Computed values

the fcc Rh(111) / 12.4 H atoms per nm² / fcc Rh(111) junction, listed from the bottom up, close-packed rows parallel, the two leads aligned / r2SCAN + Landauer transport (remark: this method missed its lab check on sharp joins of pure metals; an idealized interface; it has moments that may be an artifact) / area-normalized resistance 0.0950 fΩ m² / electron reflection coefficient R (mean) 17.1 % / areal Landauer conductance 1.801 ×10¹⁵ S/m²
the bcc Ta(110) / CsCl-type NiAl(110) junction, listed from the bottom up, matched at 6:4 surface cells, each crystal's close-packed rows turned from the last one's by 16° / LAK + Landauer transport (remark: the same calculation in r2SCAN missed its lab check on sharp joins of pure metals; an idealized interface) / area-normalized resistance 1.20 fΩ m² / 1 − T̄ for electrons incident from the lower Ta (T̄ = mean transmission probability) 69.2 % / mean interface reflection probability for electrons from the upper NiAl 51.3 % / areal Landauer conductance 0.5015 ×10¹⁵ S/m²
(0001)-oriented NbSi₂–O–NbSi₂ sandwich with C40-structure leads and 6.7 interlayer atoms per nm², bottom-up layer sequence, 0° between close-packed rows / r2SCAN + Landauer transport (remark: this method missed its lab check on sharp joins of pure metals; an idealized interface; may not be converged; it has moments that may be an artifact) / area-normalized resistance 7.25 fΩ m² / electron reflection coefficient R (mean) 71.5 % / areal Landauer conductance 0.09856 ×10¹⁵ S/m²
Σ35 (513)[11-2] symmetric tilt grain boundary in rock-salt ZrN / r2SCAN + Landauer transport (remark: this method missed its lab check on pure metals' clean boundaries; may not be converged) / area-normalized resistance 0.767 fΩ m² / electron reflection coefficient R (mean) 46.4 % / areal Landauer conductance 0.6050 ×10¹⁵ S/m²
Cu (fcc) STGB Σ13 [001] (510) / r2SCAN + Landauer transport (remark: this method missed its lab check) / area-normalized resistance 0.111 fΩ m² / electron reflection coefficient R (mean) 11.2 % / areal Landauer conductance 1.003 ×10¹⁵ S/m²
hcp Ru(0001) / 7 atomic planes of Ta-terminated rock-salt TaN(111) / hcp Ru(0001) junction, bottom-to-top order, 4:3:4 commensurate interface supercell (surface cells per layer), max. strain 0.3%, layer-to-layer twist of close-packed rows 30°, then 30° / PBEsol + Landauer transport (remark: the same calculation in r2SCAN missed its lab check on sharp joins of pure metals; an idealized interface) / area-normalized resistance 1.12 fΩ m² / electron reflection coefficient R (mean) 65.1 % / areal Landauer conductance 0.5789 ×10¹⁵ S/m²
the CsCl-type RuAl(110) / 7.9 B atoms per nm² / CsCl-type RuAl(110) junction, listed from the bottom up, close-packed rows parallel / LAK + Landauer transport (remark: the same calculation in r2SCAN missed its lab check on sharp joins of pure metals; an idealized interface) / area-normalized resistance 1.30 fΩ m² / electron reflection coefficient R (mean) 63.8 % / areal Landauer conductance 0.4907 ×10¹⁵ S/m²
(112̄9)[11̄00] STGB in hcp Ru / PBEsol + Landauer transport (remark: the same calculation in r2SCAN missed its lab check) / area-normalized resistance 0.694 fΩ m² / electron reflection coefficient R (mean) 54.7 % / areal Landauer conductance 0.7882 ×10¹⁵ S/m²